Calculated properties

We ran r2SCAN on Sn4S3Se (P4/mmm) and found that its enthalpy of formation is -0.4 eV per atom. We ran RPA@r2SCAN on VW₃ (Fm3̄m, No. 225) and found that its enthalpy of formation is -0.1 eV per atom. When Ti4Ta4CrMo (P-1) is calculated with HSE06, the enthalpy of formation is 0.1 eV per atom. When AgNiIn₃ (P3m1, No. 156) is calculated with HSE06 (remark: doubtful: it includes the strain energy of another functional's geometry), the enthalpy of formation is -0.1 eV per atom.